Calculated properties

monoclinic SnK₂Se₃ in P2₁/c, #14 by r²SCAN+rVV10 => net magnetic moment 0.00 μB/atom
monoclinic MnAgAs₂O₇ in P2₁/c, #14 by r²SCAN+U (remark: the magnetic order is undecided) => net magnetic moment 0.00 μB/atom
orthorhombic diniobium carbide in Pnma, #62 by r²SCAN => net magnetic moment 0.00 μB/atom
tetragonal Ga₃Fe₅Ge₂ in P4/mmm, #123 by r²SCAN => net magnetic moment 0.00 μB/atom
orthorhombic V₃GeC in Cmcm, #63 by r²SCAN => net magnetic moment 0.00 μB/atom
tetragonal Mg₂BaF₆ in P4/mmm, #123 by r²SCAN => net magnetic moment 0.00 μB/atom
orthorhombic MgScO₄B in Pmc2₁, #26 by r²SCAN => net magnetic moment 0.00 μB/atom
rhombohedral Hf₂CN in R3̄m, #166 by r²SCAN => net magnetic moment 0.00 μB/atom
monoclinic Zr₂Li₆O₇ in C2/c, #15 by HSE => net magnetic moment 0.00 μB/atom
trigonal Rh₃Zr₂Hf in P3̄m1, #164 by GGA-PBEsol => net magnetic moment 0.00 μB/atom
cubic GaAcO₃ in Pm3̄m, #221 by r²SCAN => net magnetic moment 0.00 μB/atom
monoclinic NiFe₃As₄ in Pm, #6 by r²SCAN => net magnetic moment 0.23 μB/atom
Mn2V3O8 in C2/m by r²SCAN+U => net magnetic moment 0.00 μB/atom
O3-lithium chromium oxide by HSE => net magnetic moment 0.00 μB/atom
CrVO4-type vanadium(III) phosphate in Cmcm, #63 by r²SCAN+U => net magnetic moment 0.00 μB/atom
orthorhombic V₂HfO₆ in Pbcn, #60 by HSEsol (remark: the magnetic order is undecided) => net magnetic moment 0.22 μB/atom
rhombohedral TiZr₃N₄ in R3̄m, #166 by r²SCAN => net magnetic moment 0.00 μB/atom
monoclinic Rb₂AsCl₅ in P2₁/c, #14 by r²SCAN+rVV10 => net magnetic moment 0.00 μB/atom
KCo2Se3 in Cmcm by r²SCAN => net magnetic moment 0.00 μB/atom
tetragonal GaNi₆Si in P4/mmm, #123 by r²SCAN => net magnetic moment 0.16 μB/atom
orthorhombic SrGeSe₂ in Pmc2₁, #26 by r²SCAN+rVV10 => net magnetic moment 0.00 μB/atom
tetragonal W₃CuY₄Ra₈O₂₄ in I4/mmm, #139 by r²SCAN+U+rVV10 => net magnetic moment 0.00 μB/atom
orthorhombic Au₇NaRb₂ in Cmmm, #65 by r²SCAN => net magnetic moment 0.00 μB/atom
tetragonal Ni₂CaGe₂ in I4/mmm, #139 by GGA-PBEsol => net magnetic moment 0.00 μB/atom